AgCu2Sn (Cmcm); MACE-MPA-0 (machine-learned potential) (remark: without LO-TO splitting); highest optical phonon frequency at Γ 174 1/cm
ZrNCl (No. 166), neutral V_Zr, 24-atom cell; SCAN; total spin moment per cell 4 μB; maximum site-projected spin moment 0.560 μB
monoclinic ZrO2 (P21/c); r2SCAN+rVV10 (remark: doubtful: it includes the strain energy of another functional's geometry); formation enthalpy -3.86 eV atom⁻¹; vs lab value: formation enthalpy -1097.5 kJ/mol (α, 298 K)
YLuSi2O7 (No. 5); GGA-PBEsol; atomic volume 12.7 Å³/atom
cubic SrF2 (110) surface (No. 225), 12.2 Å film; r²SCAN; surface energy γ 0.65 J/m2; vs lab value: SrF2 (fluorite, Fm-3m): surface energy 0.42 J/m² (controlled cleavage)
Cd3STe2 (I-4m2), (100) surface, 6.8 Å film; HSE06@PBE; ionization energy 5.76 eV
CdInAlO4 (R3m); vdW-DF2; computed maximum gap around the Fermi energy 0.956 eV; computed HOMO-LUMO gap 0.956 eV
fluorite CdF2 (111) surface (No. 225), 12.7 Å film; PBEsol+D3(BJ); ionization energy 8.32 eV; vs lab value: CdF2 (Fm-3m): ionisation energy 11.7 eV (photoemission threshold, UPS)